Task: estimate the r2SCAN result for Na substituting for Sr in SrYIr4 (F-43m) (1 in 4).
Answer: cell length a 7.581 Å, mean distance between the dopant and its 16 nearest neighbours 3.086 Å and volumetric strain based on volume per atom -1.254 %